Computed values

oxygen on Ag(111) | HSE06 (our DFT code) | O adsorption energy at 1/4 ML: 0.204 eV | O adsorption energy from 1/4 to 1/2 ML: 1.16 eV | O adsorption energy from 1/2 to 1 ML: 2.28 eV | change in work function at 1/4 ML: 1.4 eV
O-covered W(110) | PET-MAD (a learned potential) | O adsorption energy at 1/4 ML: -4.81 eV | O adsorption energy from 1/4 to 1/2 ML: -4.99 eV | O adsorption energy from 1/2 to 1 ML: -4.37 eV | upright O vibration at 1/4 ML: 500 cm⁻¹
chemisorbed O on 1 ML of Mg on Pd-covered Pt(111) strained by +9.5% | r²SCAN (VASP) | O adsorption energy at 1/4 ML: -4.07 eV | O adsorption energy from 1/4 to 1/2 ML: -3.92 eV | O adsorption energy from 1/2 to 1 ML: -3.26 eV | upright O vibration at 1/4 ML: 360 cm⁻¹
oxygen on Fe(110) | RPA (GPAW) | O adsorption energy at 1/4 ML: -2.96 eV | O adsorption energy from 1/4 to 1/2 ML: -2.07 eV | O adsorption energy from 1/2 to 1 ML: -1.18 eV
O-covered Re(0001) | r²SCAN (VASP, four layers) | O adsorption energy at 1/4 ML: -3.72 eV | O adsorption energy from 1/4 to 1/2 ML: -3.58 eV | O adsorption energy from 1/2 to 1 ML: -3.14 eV | change in work function at 1/4 ML: 0.11 eV | upright O vibration at 1/4 ML: 552 cm⁻¹
O/Rh(111) at -2.7% strain | PET-MAD (a learned potential) | O adsorption energy at 1/4 ML: -2.72 eV | O adsorption energy from 1/4 to 1/2 ML: -2.23 eV | O adsorption energy from 1/2 to 1 ML: -0.854 eV | upright O vibration at 1/4 ML: 538 cm⁻¹
O adsorbed on monolayer Re on W(110) | PET-MAD (a learned potential) | O adsorption energy at 1/4 ML: -4.11 eV | O adsorption energy from 1/4 to 1/2 ML: -4.10 eV | O adsorption energy from 1/2 to 1 ML: -3.56 eV | upright O vibration at 1/4 ML: 485 cm⁻¹
O-covered V monolayer on V/Fe(110) under a strain of -0.8% | BEEF-vdW (VASP) | O adsorption energy at 1/4 ML: -4.80 eV | O adsorption energy from 1/4 to 1/2 ML: -3.78 eV | O adsorption energy from 1/2 to 1 ML: -2.75 eV